DFT results

rev-vdW-DF2//r2SCAN+rVV10 gives the reaction Mo(MeCp)(CO)2(NO) → O* + C8H7MoNO2* (Mo(MeCp)(CO)2(NO) = dicarbonyl(methylcyclopentadienyl)(nitrosyl)molybdenum) at a full inhibitor layer of butanethiol (bound by BuSH → C4H9S* + ½ H2; 5.9 per nm²), less one molecule per cell, on bare Mo(110) (1.54 nm² cell) (remark: not checked against measurements; the inhibitors move aside, over an unknown barrier; the top may be a constrained point on the way into the layer) an apparent activation energy relative to the separated reactants of 0.77 eV and a ΔE_TS = E_TS(with inhibitor) − E_TS(without inhibitor), best site on each surface of 6.92 eV.
RPBE at r2SCAN's lattice predicts that a pair made of a missing Si atom and a F-for-O substitution (v(Si)–F(O)) in α-quartz SiO2 (charge +1, C1 symmetry, local vibrational mode: the 2nd highest of 2 found about its light atoms, mainly a stretch of Si-F, in a phonon gap) (remark: its lab check passed, but had no case like this; further local modes may be missing) has a harmonic vibrational frequency (72-site supercell, single k-point) of 919 cm-1.
PBEsol + Boltzmann transport with a constant relaxation time predicts that CaAuGa intermetallic in Pnma, no. 62 (r2SCAN structure, axes b < a < c) (remark: the same calculation in r2SCAN missed its lab check on Hall coefficients for a constant mean free path; the mean Hall coefficient's sign depends on the scattering that is assumed) has an ordinary Hall coefficient for B ∥ a and ω_cτ ≪ 1 at 295 K (R_H < 0 for electrons) of 3.90 ×10⁻¹⁰ m³/C, an ordinary Hall effect (OHE) coefficient in a weak b-axis magnetic field at 295 K (negative for electrons) of -3.49 ×10⁻¹⁰ m³/C, a R_H (ordinary, B → 0, B ∥ c, T = 295 K, negative if electron-like) of 0.592 ×10⁻¹⁰ m³/C and an ordinary Hall coefficient R_0 in the weak-field limit at 295 K, averaged over directions (negative for electron-like carriers) of 0.334 ×10⁻¹⁰ m³/C.
r2SCAN molecular dynamics gives one impact of a neutral 15 eV He atom on bare W(100) slab (incident along the normal, on a line that passes 0.81 Å from W at the top and 1.67 Å from W 1.5 Å below the top, slab at 0 K) (remark: one trajectory, not a mean) a maximum He penetration depth (measured from the highest target atom, negative above it) of -0.54 Å, a minimum over time of the distance from the projectile to the nearest W atom of 1.21 Å and a highest recoil energy among the slab's tungsten atoms of 0.44 eV.
LAK on r2SCAN geometries gives an O atom (bonded to 3 In and 1 Zn; to 3 In and 2 Zn without the defect; 3.57 Å from the defect) at interstitial H (charge -1; as a hydroxyl; nearest metals Zn at 2.3 Å, In at 2.5 Å, In at 2.6 Å, In at 2.8 Å and In at 2.8 Å) in non-crystalline In-Zn oxide of metal composition In:Zn = 1:1 (remark: such values missed their lab check; a learned potential made the glass; metals trap two of the electrons, and in HSE06 such forms are almost never as stable as charge +1; includes a lasting rearrangement of the glass) a C_Q(¹⁷O) of 2.41 MHz.
r2SCAN predicts that the F dopant at the O site of amorphous In-Ga-O with cation ratio In:Ga = 1:2 (charge +1, as a fluoride ion, with F bonded to Ga at 1.91 Å) (remark: a learned potential made the glass) has a harmonic frequency of the defect's highest localized mode with the host clamped of 404 cm-1 and a q_Bader of that F of -0.81 e.
HSE06 + one-dimensional multiphonon theory gives a Pb-for-Hf substitution (Pb(Hf)) in m-HfO2 (net spin 1 μB at charge +1 and 0 μB at charge 0) (remark: the host also self-traps holes; from an extrapolated curve; near or past the s-wave limit, so it only shows fast capture; such values missed their lab check badly, and real capture can be far faster) a hole capture cross section by direct multiphonon emission at 300 K for the defect in charge state 0 of 4.8e-16 cm², a hole capture cross section by direct multiphonon emission at 150 K for the defect in charge state 0 of 3.6e-17 cm², a hole capture cross section by direct multiphonon emission at 450 K for the defect in charge state 0 of 1.5e-15 cm², a hole capture coefficient C_p at 300 K by direct multiphonon capture, initial charge state 0 of 3.1e-09 cm³/s and an apparent activation energy E_σ for hole capture at charge 0, from the cross-section near 300 K of 0.09 eV.
optB88-vdW//rev-vdW-DF2 predicts that Zr5Si4 (zirconium silicide) in P41212, no. 92 (remark: not checked against measurements) has a Gibbs free energy of formation at 200 °C (harmonic approximation) of -0.831 eV/atom, a Gibbs free energy of formation at 300 °C (harmonic approximation) of -0.826 eV/atom and a Gibbs free energy of formation at 400 °C (harmonic approximation) of -0.822 eV/atom.
r2SCAN+rVV10 predicts that Zr(NMe2)4 adsorbed on hydroxylated wurtzite ZnO(10-10), with 3.0 terminal OH, 3.0 bridging OH and 3.0 H2O per nm² (coverage 0.75 per nm², intact) (remark: the gap nearly closes, so it's sensitive to the cell and method; at best metastable, as a reacted form is lower in r2SCAN+rVV10; a bond of the surface opens) has a Bader net charge on the adsorbed molecule or its fragments of 0.06 e and an adsorption-induced vacuum level shift of 0.38 eV.
PBEsol gives a pair made of a vacancy and a substitutional Ge dopant (v(Co)–Ge(Co)) in α-Co (in the lowest form on its migration path) a solute local moment of -0.1 μ_B and a ΔM_tot (defective minus pristine cell) of -4.7 μ_B.
HSE06 on r2SCAN geometries predicts that a Ga atom (neighbours O at 1.79, 1.85 and 1.93 Å; nearest metal Zn at 2.92 Å; 1.85 Å from the defect) with the most spin in its sphere at an O vacancy (charge +1; the missing O was bonded to 1 In and 2 Ga; nearest metals Ga at 1.9 Å, In at 2.2 Å, Ga at 2.6 Å, Zn at 3.2 Å and Zn at 3.3 Å) in a-InGaZnO4 at a low density of 4.75 g/cm³ (remark: not checked against measurements; a learned potential made the glass; this method's Ga and In couplings were 30 to 70% too small in two measured radicals; the isotropic part lacks core polarization; this form is never the stable one in HSE06) has a ⁶⁹Ga isotropic hyperfine coupling constant of 1142 MHz, a smallest-magnitude principal value of the ⁶⁹Ga hyperfine tensor of 1090 MHz, a principal ⁶⁹Ga HFCC (middle in magnitude) of 1094 MHz and a ⁶⁹Ga hyperfine tensor eigenvalue of greatest magnitude of 1242 MHz.
LAK gives FeB-type YPt (r2SCAN structure, axes b < c < a) a ballistic-limit conductance per cross-sectional area, current crossing the (111) plane of 0.461 ×10¹⁵ S/m².
harmonic transition-state theory on rev-vdW-DF2 predicts that the reaction Rh(EtCp)(CO)2* + O* → Rh(cyclo[C(CHCH3)CHCHCHCH])(CO)2* + OH* on Rh(111) (remark: this method missed its lab check on barriers; the barrier may be too low, as DFT didn't follow the whole path) has a base-10 logarithm of the per-site forward rate constant in s⁻¹ at 200 °C and unit coverages of 4.5, a base-10 logarithm of the per-site forward rate constant in s⁻¹ at 300 °C and unit coverages of 6.0 and a base-10 logarithm of the per-site forward rate constant in s⁻¹ at 400 °C and unit coverages of 7.1.
LAK on r2SCAN geometries gives an O atom (of a hydroxyl; neighbours Zn at 1.97 Å (which has 4 O), In at 2.23 Å (6 O), In at 2.30 Å (5 O); H at 0.987 Å; 0.99 Å from the defect) at interstitial H (charge -1; as a hydroxyl; nearest metals Zn at 2.5 Å, Ga at 2.8 Å, In at 2.8 Å, In at 3.0 Å and In at 3.0 Å) in amorphous oxide with a metal composition of In:Ga:Zn = 2:1:1 (remark: such values missed their lab check; a learned potential made the glass; it may ionize in a larger cell; metals trap two of the electrons, and in HSE06 such forms are almost never as stable as charge +1) a C_Q(¹⁷O) of -5.82 MHz and an asymmetry parameter of the nuclear quadrupole interaction of 0.06.
transition-state theory on r2SCAN+rVV10 gives tetrakis(dimethylamido)hafnium adsorbed on a full inhibitor layer of butylamine (bound by BuNH2 → C4H11N*; 1.7 per nm²) on amorphous Si3N4 with surface densities of 4.3 NH2 and 4.3 NH per nm² (1.16 nm² cell, gas at 10 Pa) (remark: not checked against measurements; one patch of a glass that a learned potential made; the reference layer relaxed to a lower form; the slab has a lower form; with estimated vibrations) a common logarithm of the fraction of sites occupied by the intact molecule at equilibrium at 250 °C, disregarding reactions of -8.8.
r2SCAN-D4//ωB97X-D3(BJ) gives the gas-phase dissociative electron attachment e⁻ + ScCl2(OMe) → ScCl2 + OCH3⁻ (remark: not checked against measurements) a 0 K thermochemical threshold energy of 3.60 eV.